{"compound": "Na2SrO2", "space_group": "P-3m1, #164", "method": "DFT (PBEsol)", "formation energy [eV atom⁻¹]": -1.84}
{"compound": "TaMnCoAl", "space_group": "F-43m, #216", "system": "at 3 GPa", "method": "DFT (PBEsol)", "remark": "without LO-TO splitting", "highest-frequency Γ mode without LO–TO splitting [cm-1]": 345}
{"compound": "AgSnF6", "space_group": "P-1, #2", "method": "r2SCAN meta-GGA", "remark": "without LO-TO splitting", "highest-frequency Γ mode without LO–TO splitting [cm-1]": 598}
{"compound": "Sr2SbBr", "space_group": "P4/mmm, #123", "method": "MACE-MPA-0 (machine-learned potential)", "remark": "without LO-TO splitting", "highest-frequency Γ mode without LO–TO splitting [cm-1]": 138}
{"compound": "YPd2Ge2", "space_group": "I4/mmm, #139", "method": "HSE06 hybrid DFT", "remark": "without LO-TO splitting", "highest-frequency Γ mode without LO–TO splitting [cm-1]": 264}
{"compound": "LiFeF6", "space_group": "R-3, #148", "method": "DFT (PBEsol)", "remark": "doubtful", "electron band mass [m_0]": 4.55}
{"compound": "Mg5ZnO6", "space_group": "P-6m2", "system": "at 8 GPa", "method": "r2SCAN meta-GGA", "cell parameter a [Å]": 3.418, "cell length c [Å]": 12.42, "ρ [g/cc]": 3.738, "mean nearest-neighbour distance [Å]": 1.974, "distance from oxygen to the closest atom in its first coordination shell [Å]": 1.973, "distance from O to its farthest first-shell neighbor [Å]": 2.110}
{"compound": "AuAgSn", "space_group": "P4/nmm", "method": "r2SCAN meta-GGA", "c-axis resistivity–mean free path product [10⁻¹⁶ Ω m²]": 12.89}